Q: What does r²SCAN give for a Zn atom (bonded to 5 O; to 4 O without the defect; 3.96 Å from the defect) at interstitial H (charge -1; as H on metal; nearest metals Zn at 1.8 Å, Ga at 1.8 Å, In at 2.1 Å, In at 2.7 Å and Zn at 3.1 Å) in a-InGaZnO4 (remark: not checked against measurements; a learned potential made the glass; usually not the lowest form at this charge; without the cell's charged background, about 0.2 eV higher per unit of positive charge; with the core hole its sign may differ)?
A: The initial-state Zn 1s binding-energy shift (relative to its element's mean in the defect-free film) is -0.32 eV and the initial-state Zn 1s binding-energy shift (relative to the same atom without the defect) is -0.19 eV.